DFT results

Formula & Space group & System & Functional & Remark & Result \\
\hline
Pt2Si & I4/mmm & - & RPBE + Boltzmann transport & the same calculation in r2SCAN missed its lab check & a-axis electron mean free path at 295 K, ρλ/ρ$_{ph}$ 33.2 nm; phonon-limited electron mean free path at 295 K along the c axis, calculated as ρλ divided by the phonon-limited resistivity 17.2 nm; current-weighted average electronic mean free path in the a direction at 295 K 36.3 nm; current-weighted average electronic mean free path in the c direction at 295 K 25.5 nm \\
Pt2Mo-type VNi2 & Immm & - & RPBE + Boltzmann transport & the same calculation in r2SCAN missed its lab check & a-axis electron mean free path at 295 K, ρλ/ρ$_{ph}$ 4.02 nm; phonon-limited electron mean free path at 295 K along the b axis, calculated as ρλ divided by the phonon-limited resistivity 4.49 nm; phonon-limited electron mean free path at 295 K along the c axis, calculated as ρλ divided by the phonon-limited resistivity 4.07 nm; current-weighted average electronic mean free path in the a direction at 295 K 5.29 nm; current-weighted average electronic mean free path in the b direction at 295 K 4.85 nm; current-weighted average electronic mean free path in the c direction at 295 K 4.76 nm \\
C49 TiSi2 & Cmcm & - & r²SCAN + Boltzmann transport & this method missed its lab check & a-axis electron mean free path at 295 K, ρλ/ρ$_{ph}$ 13.6 nm; phonon-limited electron mean free path at 295 K along the b axis, calculated as ρλ divided by the phonon-limited resistivity 11.5 nm; phonon-limited electron mean free path at 295 K along the c axis, calculated as ρλ divided by the phonon-limited resistivity 14.0 nm; current-weighted average electronic mean free path in the a direction at 295 K 15.0 nm; current-weighted average electronic mean free path in the b direction at 295 K 12.7 nm; current-weighted average electronic mean free path in the c direction at 295 K 15.1 nm \\
Cr$_{2}$Ti & Fd$\bar{3}$m, no. 227 & - & PBEsol + Boltzmann transport & the same calculation in r2SCAN missed its lab check & EMFP at 295 K (ρλ product / phonon-limited resistivity) 8.24 nm; current-weighted electron mean free path at 295 K 9.50 nm \\
blue gold (AuIn$_{2}$) & - & - & PBEsol + Boltzmann transport & the same calculation in r2SCAN missed its lab check & EMFP at 295 K (ρλ product / phonon-limited resistivity) 14.7 nm; current-weighted electron mean free path at 295 K 15.9 nm \\
CsCl-type LiPb & - & - & PBEsol + Boltzmann transport & the same calculation in r2SCAN missed its lab check; the phonons aren't converged; the lattice has imaginary phonons at 295 K in one or more functionals & EMFP at 295 K (ρλ product / phonon-limited resistivity) 6.55 nm; current-weighted electron mean free path at 295 K 6.85 nm \\
C49 hafnium disilicide & - & - & r²SCAN + spin-orbit coupling + Boltzmann transport & the same calculation in r2SCAN missed its lab check & a-axis electron mean free path at 295 K, ρλ/ρ$_{ph}$ 13.2 nm; phonon-limited electron mean free path at 295 K along the b axis, calculated as ρλ divided by the phonon-limited resistivity 10.4 nm; phonon-limited electron mean free path at 295 K along the c axis, calculated as ρλ divided by the phonon-limited resistivity 13.2 nm; current-weighted average electronic mean free path in the a direction at 295 K 14.9 nm; current-weighted average electronic mean free path in the b direction at 295 K 11.3 nm; current-weighted average electronic mean free path in the c direction at 295 K 14.6 nm \\
rock-salt TaC & Fm-3m & - & r²SCAN + spin-orbit coupling + Boltzmann transport & the same calculation in r2SCAN missed its lab check; the phonons aren't converged; the mean free path is too short for Boltzmann transport to be reliable & EMFP at 295 K (ρλ product / phonon-limited resistivity) 3.16 nm; current-weighted electron mean free path at 295 K 3.33 nm \\
Li5Ni3N3 & P-62m & - & r²SCAN + Boltzmann transport & this method missed its lab check & a-axis electron mean free path at 295 K, ρλ/ρ$_{ph}$ 40.8 nm; phonon-limited electron mean free path at 295 K along the c axis, calculated as ρλ divided by the phonon-limited resistivity 42.9 nm; current-weighted average electronic mean free path in the a direction at 295 K 43.3 nm; current-weighted average electronic mean free path in the c direction at 295 K 43.8 nm \\
CdPt & P4/mmm, no. 123 & - & r²SCAN + Boltzmann transport & this method missed its lab check & a-axis electron mean free path at 295 K, ρλ/ρ$_{ph}$ 28.2 nm; phonon-limited electron mean free path at 295 K along the c axis, calculated as ρλ divided by the phonon-limited resistivity 35.0 nm; current-weighted average electronic mean free path in the a direction at 295 K 31.3 nm; current-weighted average electronic mean free path in the c direction at 295 K 36.5 nm \\
CaPd5 & P6/mmm & - & RPBE + Boltzmann transport & the same calculation in r2SCAN missed its lab check & a-axis electron mean free path at 295 K, ρλ/ρ$_{ph}$ 5.39 nm; phonon-limited electron mean free path at 295 K along the c axis, calculated as ρλ divided by the phonon-limited resistivity 3.99 nm; current-weighted average electronic mean free path in the a direction at 295 K 6.58 nm; current-weighted average electronic mean free path in the c direction at 295 K 4.66 nm \\
NaCl-type yttrium monosulphide & - & - & RPBE + Boltzmann transport & the same calculation in r2SCAN missed its lab check; the mean free path is too short for Boltzmann transport to be reliable & EMFP at 295 K (ρλ product / phonon-limited resistivity) 3.39 nm; current-weighted electron mean free path at 295 K 3.46 nm \\
half-Heusler AuMgSn & F$\bar{4}$3m, no. 216 & - & RPBE + Boltzmann transport & the same calculation in r2SCAN missed its lab check & EMFP at 295 K (ρλ product / phonon-limited resistivity) 13.9 nm; current-weighted electron mean free path at 295 K 14.6 nm \\
BPd$_{2}$ & Pnnm, no. 58 & - & RPBE + Boltzmann transport & the same calculation in r2SCAN missed its lab check & a-axis electron mean free path at 295 K, ρλ/ρ$_{ph}$ 11.9 nm; phonon-limited electron mean free path at 295 K along the b axis, calculated as ρλ divided by the phonon-limited resistivity 9.59 nm; phonon-limited electron mean free path at 295 K along the c axis, calculated as ρλ divided by the phonon-limited resistivity 9.43 nm; current-weighted average electronic mean free path in the a direction at 295 K 13.0 nm; current-weighted average electronic mean free path in the b direction at 295 K 10.5 nm; current-weighted average electronic mean free path in the c direction at 295 K 10.3 nm \\
MgAl2 & I41/amd & - & PBEsol + Boltzmann transport & the same calculation in r2SCAN missed its lab check & a-axis electron mean free path at 295 K, ρλ/ρ$_{ph}$ 13.1 nm; phonon-limited electron mean free path at 295 K along the c axis, calculated as ρλ divided by the phonon-limited resistivity 12.7 nm; current-weighted average electronic mean free path in the a direction at 295 K 13.8 nm; current-weighted average electronic mean free path in the c direction at 295 K 13.6 nm \\
L12 AgPt$_{3}$ & - & - & RPBE + Boltzmann transport & the same calculation in r2SCAN missed its lab check & EMFP at 295 K (ρλ product / phonon-limited resistivity) 7.15 nm; current-weighted electron mean free path at 295 K 9.67 nm \\
rock-salt lutetium monosulfide & Fm$\bar{3}$m, no. 225 & - & RPBE + Boltzmann transport & the same calculation in r2SCAN missed its lab check; the phonons aren't converged; the mean free path is too short for Boltzmann transport to be reliable & EMFP at 295 K (ρλ product / phonon-limited resistivity) 2.80 nm; current-weighted electron mean free path at 295 K 2.88 nm \\
ThCr2Si2-type Ir$_{2}$Si$_{2}$Y & - & - & RPBE + Boltzmann transport & the same calculation in r2SCAN missed its lab check & a-axis electron mean free path at 295 K, ρλ/ρ$_{ph}$ 7.65 nm; phonon-limited electron mean free path at 295 K along the c axis, calculated as ρλ divided by the phonon-limited resistivity 9.86 nm; current-weighted average electronic mean free path in the a direction at 295 K 9.32 nm; current-weighted average electronic mean free path in the c direction at 295 K 10.8 nm \\
CrB-type tantalum monoboride & - & - & PBEsol + Boltzmann transport & the same calculation in r2SCAN missed its lab check & a-axis electron mean free path at 295 K, ρλ/ρ$_{ph}$ 17.1 nm; phonon-limited electron mean free path at 295 K along the b axis, calculated as ρλ divided by the phonon-limited resistivity 16.6 nm; phonon-limited electron mean free path at 295 K along the c axis, calculated as ρλ divided by the phonon-limited resistivity 17.3 nm; current-weighted average electronic mean free path in the a direction at 295 K 18.8 nm; current-weighted average electronic mean free path in the b direction at 295 K 18.1 nm; current-weighted average electronic mean free path in the c direction at 295 K 18.6 nm \\
CaCu5-type Cu$_{5}$Sr & - & - & r²SCAN + spin-orbit coupling + Boltzmann transport & the same calculation in r2SCAN missed its lab check & a-axis electron mean free path at 295 K, ρλ/ρ$_{ph}$ 10.4 nm; phonon-limited electron mean free path at 295 K along the c axis, calculated as ρλ divided by the phonon-limited resistivity 10.4 nm; current-weighted average electronic mean free path in the a direction at 295 K 12.8 nm; current-weighted average electronic mean free path in the c direction at 295 K 11.1 nm \\
C54 titanium digermanide & - & with a the shortest axis and c the longest & PBEsol + Boltzmann transport & the same calculation in r2SCAN missed its lab check & a-axis electron mean free path at 295 K, ρλ/ρ$_{ph}$ 10.2 nm; phonon-limited electron mean free path at 295 K along the b axis, calculated as ρλ divided by the phonon-limited resistivity 10.0 nm; phonon-limited electron mean free path at 295 K along the c axis, calculated as ρλ divided by the phonon-limited resistivity 11.8 nm; current-weighted average electronic mean free path in the a direction at 295 K 11.1 nm; current-weighted average electronic mean free path in the b direction at 295 K 11.2 nm; current-weighted average electronic mean free path in the c direction at 295 K 12.9 nm \\
L12 Rh$_{3}$Sc & - & - & r²SCAN + Boltzmann transport & this method missed its lab check & EMFP at 295 K (ρλ product / phonon-limited resistivity) 5.30 nm; current-weighted electron mean free path at 295 K 6.69 nm \\
ZrP (zirconium monophosphide) & Fm$\bar{3}$m, no. 225 & - & RPBE + Boltzmann transport & the same calculation in r2SCAN missed its lab check; the mean free path is too short for Boltzmann transport to be reliable & EMFP at 295 K (ρλ product / phonon-limited resistivity) 3.29 nm; current-weighted electron mean free path at 295 K 3.48 nm \\
α′-Ag$_{3}$In & Pm$\bar{3}$m, no. 221 & - & r²SCAN + Boltzmann transport & this method missed its lab check & EMFP at 295 K (ρλ product / phonon-limited resistivity) 16.1 nm; current-weighted electron mean free path at 295 K 17.1 nm \\
half-Heusler NiSbZn & - & - & r²SCAN + spin-orbit coupling + Boltzmann transport & the same calculation in r2SCAN missed its lab check & EMFP at 295 K (ρλ product / phonon-limited resistivity) 12.5 nm; current-weighted electron mean free path at 295 K 13.2 nm \\
L12 scandium trialuminide & - & - & r²SCAN + Boltzmann transport & this method missed its lab check & EMFP at 295 K (ρλ product / phonon-limited resistivity) 21.5 nm; current-weighted electron mean free path at 295 K 23.1 nm \\
LuGe2 & Cmcm & - & r²SCAN + spin-orbit coupling + Boltzmann transport & the same calculation in r2SCAN missed its lab check & a-axis electron mean free path at 295 K, ρλ/ρ$_{ph}$ 5.43 nm; phonon-limited electron mean free path at 295 K along the b axis, calculated as ρλ divided by the phonon-limited resistivity 4.91 nm; phonon-limited electron mean free path at 295 K along the c axis, calculated as ρλ divided by the phonon-limited resistivity 5.70 nm; current-weighted average electronic mean free path in the a direction at 295 K 5.80 nm; current-weighted average electronic mean free path in the b direction at 295 K 5.33 nm; current-weighted average electronic mean free path in the c direction at 295 K 6.02 nm \\
Ru$_{2}$Si$_{2}$Y & I4/mmm, no. 139 & - & r²SCAN + Boltzmann transport & this method missed its lab check & a-axis electron mean free path at 295 K, ρλ/ρ$_{ph}$ 8.78 nm; phonon-limited electron mean free path at 295 K along the c axis, calculated as ρλ divided by the phonon-limited resistivity 9.00 nm; current-weighted average electronic mean free path in the a direction at 295 K 9.24 nm; current-weighted average electronic mean free path in the c direction at 295 K 9.47 nm \\
Pd$_{5}$Sr & P6/mmm, no. 191 & - & PBEsol + Boltzmann transport & the same calculation in r2SCAN missed its lab check & a-axis electron mean free path at 295 K, ρλ/ρ$_{ph}$ 6.16 nm; phonon-limited electron mean free path at 295 K along the c axis, calculated as ρλ divided by the phonon-limited resistivity 4.69 nm; current-weighted average electronic mean free path in the a direction at 295 K 7.33 nm; current-weighted average electronic mean free path in the c direction at 295 K 5.21 nm \\
AlMgSi & Pnma, no. 62 & - & PBEsol + Boltzmann transport & the same calculation in r2SCAN missed its lab check & a-axis electron mean free path at 295 K, ρλ/ρ$_{ph}$ 11.0 nm; phonon-limited electron mean free path at 295 K along the b axis, calculated as ρλ divided by the phonon-limited resistivity 12.9 nm; phonon-limited electron mean free path at 295 K along the c axis, calculated as ρλ divided by the phonon-limited resistivity 12.4 nm; current-weighted average electronic mean free path in the a direction at 295 K 12.0 nm; current-weighted average electronic mean free path in the b direction at 295 K 13.7 nm; current-weighted average electronic mean free path in the c direction at 295 K 13.6 nm \\
NiAs-type PtBi & P63/mmc & - & PBEsol + Boltzmann transport & the same calculation in r2SCAN missed its lab check & a-axis electron mean free path at 295 K, ρλ/ρ$_{ph}$ 9.19 nm; phonon-limited electron mean free path at 295 K along the c axis, calculated as ρλ divided by the phonon-limited resistivity 8.58 nm; current-weighted average electronic mean free path in the a direction at 295 K 9.56 nm; current-weighted average electronic mean free path in the c direction at 295 K 9.69 nm \\
purple gold (AuAl$_{2}$) & - & - & r²SCAN + Boltzmann transport & this method missed its lab check & EMFP at 295 K (ρλ product / phonon-limited resistivity) 17.2 nm; current-weighted electron mean free path at 295 K 18.7 nm \\